Calculated properties

Formula  Method  Remark  Energy cost of forming the defect [eV]
3-fold coordinated V_O with a neighboring Y atom in ZrO2 for Δμ(O) = −4.5 eV  VASP (HSE06 single points, Freysoldt)  Fermi level 2 eV below the conduction edge  1.22
four-coordinate vacancy next to Sc in HfO2 (Δμ(O) = −4.1 eV)  VASP (PBEsol, Makov-Payne)  Fermi level 2 eV below the conduction edge  1.87